{"compound": "gas-phase protolysis Rh(EtCp)(chd) + CH3OH → Rh(CH3O)(chd) + EtCpH", "system": "EtCpH: 1-ethylcyclopentadiene, chd: 1,3-cyclohexadiene", "method": "ωB97X-D3(BJ)", "Rh–C interatomic distance for the bond that reacts in the first reactant [angstrom]": 2.21, "Mayer bond order of the first reactant's reacting rhodium–carbon bond": 1.84, "Hirshfeld partial charge on the Rh atom of the first reactant [e]": 0.33, "H–O interatomic distance for the bond undergoing reaction in the second reactant [angstrom]": 0.96, "BO_Mayer(H–O) of the reacting bond in reactant 2": 0.98}